## Mg<sub>3</sub>Ge<sub>2</sub> (space group P4<sub>3</sub>2<sub>1</sub>2, no. 96), (100) surface, 5.3 Å film
DFT (PBEsol) results
remark: doubtful
density of states within about 0.2 eV of the Fermi level: 0.307 states/eV per atom

## Ca<sub>2</sub>Pd<sub>2</sub>Bi (space group C2/c, no. 15)
r²SCAN+SOC results
density of states within about 0.2 eV of the Fermi level: 0.409 states/eV per atom

## MoIr<sub>2</sub>Al (space group P4/mmm, no. 123)
DFT-LDA results
density of states within about 0.2 eV of the Fermi level: 0.320 states/eV per atom
mean Fermi velocity: 6.512 10⁵ m/s

## Ti<sub>4</sub>MnRh<sub>3</sub> (space group P4/mmm, no. 123), (110) surface, 6.3 Å film
r²SCAN+rVV10 results
density of states within about 0.2 eV of the Fermi level: 0.871 states/eV per atom

## HfTa<sub>2</sub>SnSe<sub>8</sub> (space group P2/m, no. 10), atomically thin sheet, 2 layers
r²SCAN+D3(BJ) results
density of states within about 0.2 eV of the Fermi level: 0.212 states/eV per atom

## YNiGeSi (space group Cmcm, no. 63)
rMS-RPBEl results
density of states within about 0.2 eV of the Fermi level: 0.354 states/eV per atom

## Mo<sub>2</sub>RuCu (space group P4mm, no. 99), (110) surface, 6.7 Å film
DFT (PBEsol) results
density of states within about 0.2 eV of the Fermi level: 1.148 states/eV per atom

## Sc<sub>2</sub>Cu<sub>2</sub>Sn (space group Cmmm, no. 65)
HISS results
density of states within about 0.2 eV of the Fermi level: 0.510 states/eV per atom

## La2AsTe (space group P4/mmm), (110) surface, 6.3 Å film
HSE03 results
density of states within about 0.2 eV of the Fermi level: 0.438 states/eV per atom

## Ta<sub>6</sub>Ru<sub>7</sub> (space group R-3m, no. 166), (10-11) surface, 4.4 Å film
DFT (r2SCAN) results
density of states within about 0.2 eV of the Fermi level: 1.059 states/eV per atom

## Mg<sub>3</sub>Y<sub>3</sub>CuZn<sub>2</sub> (space group P-62m, no. 189), (10-10) surface, 19.2 Å film
DFT (r2SCAN) results
density of states within about 0.2 eV of the Fermi level: 0.905 states/eV per atom

## V3Mo2 (space group R-3m)
MS-B86bl results
density of states within about 0.2 eV of the Fermi level: 0.833 states/eV per atom